Simulation summary

Q: What does PET-OMat-S (machine-learned potential) give for Ti2WCo3Al2Ge (space group Pm)?
A: The highest zone-centre vibration of the computed cell is 406.8 cm⁻¹.